Simulation summary

| formula | symmetry | system | method | remark | energy relative to the R3m order with 29% unlike pairs [meV/atom] |
|---|---|---|---|---|---|
| In₇P₄As₃ | R3m, No. 160 | R3m order with 14% unlike pairs | r2SCAN+rVV10 | doubtful: it includes the strain energy of another functional's geometry | -0.146 |
| MgPb₃SnTe₅ | R3m, No. 160 | R3m order with 7% unlike pairs | GGA-PBEsol | - | 3.556 |
| Pb₃CdSnTe₅ | R3m, No. 160 | R3m order with 7% unlike pairs | r²SCAN | doubtful | 1.164 |
| Hg₄Zn₃Te₇ | R3m, No. 160 | R3m order with 43% unlike pairs | Stillinger-Weber (force field) | - | -0.051 |
| Ge5SSe3Te | R3m | R3m order with 14% unlike pairs | r²SCAN | - | -0.440 |